interstitial H near the interface of amorphous Al2O3 on amorphous SiO2, 3.6 Å into the amorphous SiO2 from interface 2, bonded to 1 O at charge +1, bonded to 1 Si at charge -1
functional: hybrid DFT (HSE06)
remark: one site in one model; a metastable level; a lower state of another sort isn't counted; this method missed its lab check; includes rebonding
unrelaxed trap level (-1 → 0, initial-state geometry) above the valence band top of amorphous Al2O3: 0.81 eV
structural relaxation energy after vertical charging, q = -1 to q = 0: 2.45 eV
mass-weighted atomic displacement on charge capture or emission, ΔQ (0/-1): 7.5 amu^½ Å